Calculated properties

DFT-r2SCAN gives Ti substituting for Ge in GeSb2Te4 [R3m] (1 in 7) (remark: doubtful: it includes the strain energy of another functional's geometry) a substitution energy of -1.0 eV. DFT-r2SCAN predicts that La on the Ba site in Ba2Cu6P3 [#189] (sublattice concentration 1/6) has a substitution energy of -0.2 eV. TM predicts that Pt on the Pd site in Y3Ir2Pd [#12] (sublattice concentration 1/4) (remark: doubtful: it includes the strain energy of another functional's geometry) has a substitution energy of -0.5 eV. DFT-HSE06 gives Mg on the Al site (next to 4 As) in ordered In0.6Al0.4As0.8Sb0.2 [#5] (sublattice concentration 1/6) (remark: doubtful: it includes the strain energy of another functional's geometry) a substitution energy of 0.5 eV. MS-PBEl gives Ga on the Si site in anticotunnite Mg2Si (sublattice concentration 1/16) (remark: doubtful: it includes the strain energy of another functional's geometry) a substitution energy of 0.2 eV. r2SCAN+rVV10 gives Hg substituting for Cu (site 2 of 3) in Cu2GaAlO4 [Imm2] (1 in 8) a substitution energy of 2.0 eV. r2SCAN+D3(BJ) predicts that C substituting for B in NbPtB [Cmcm] (1 in 10) has a substitution energy of 1.7 eV. vdW-DF2 predicts that P on the N site (site 1 of 4) in InAl2N2As [#8] (sublattice concentration 1/12) (remark: doubtful: it includes the strain energy of another functional's geometry) has a substitution energy of 0.4 eV. HSE06+D3(BJ) predicts that Nb on the W site (site 3 of 3) in TaW3S4Se4 [#6] (sublattice concentration 1/6) (remark: doubtful: it includes the strain energy of another functional's geometry) has a substitution energy of -0.8 eV. AM05 gives Os on the Fe site in CaRuFeSi2 [#119] (sublattice concentration 1/5) (remark: doubtful: it includes the strain energy of another functional's geometry) a substitution energy of -0.1 eV. DFT-PBEsol predicts that P on the Bi site in Pd5ZnBi [#123] (sublattice concentration 1/4) has a substitution energy of -0.2 eV. DFT-PBEsol gives Ag substituting for Al in Pt2CuAl [P4/mmm] (1 in 8) a substitution energy of 2.6 eV. PET-OMat-S (machine-learned potential) predicts that Li substituting for Pd in Zr2PdAu3 [P4mm] (1 in 4) has a substitution energy of 1.2 eV. DFT-PBEsol gives In on the Au site (site 2 of 3) in La2Au4AgGa3 [#21] (sublattice concentration 1/12) a substitution energy of 0.3 eV. SevenNet-0 (machine-learned potential) predicts that Mg on the Zn site in zinc-blende ZnS (sublattice concentration 1/16) has a substitution energy of -1.1 eV. MACE-MPA-0 (machine-learned potential) gives Sc on the Zr site in Ba3Zr2PbO9 [#164] (sublattice concentration 1/6) a substitution energy of 1.6 eV.